DFT results

- Sr₃Ti₂SnO₉ [P-3m1, #164], -2.4% uniaxial strain along [11-20]: evGW@r2SCAN theoretical energy band gap 5.4 eV
- ZrSnPtS₆ [Cm, #8]: rVV10 average volume per atom 22 Å^3/atom
- Mg3Cd2HgS6 [C2/m]: r2SCAN average electron effective mass 0.29 m0
- PtAu [R-3m, #166], on the lattice of PtPd: LDA (remark: without LO-TO splitting) ω_max(Γ) 233 cm-1
- Ga₂SbP [P-4m2, #115]: RPA@r2SCAN ΔE_mix vs. F-43m GaP and F-43m GaSb 76.67 meV atom⁻¹
- RbMgTlF₄ [I4mm, #107], -2.4% biaxial strain in the (001) plane: PBEsol total (electronic + ionic) dielectric constant 13
- C15 GdNi₂: PBEsol+U average DOS within approximately ±0.2 eV of the Fermi level 0.470 states/eV per atom, largest local magnetic moment (spin contribution) 6.918 μ_B
- Li₂Ba₂ZrS₅ [C2/m, #12], +1% biaxial strain in the (001) plane: evGW0@r2SCAN theoretical smallest direct gap 2.811 eV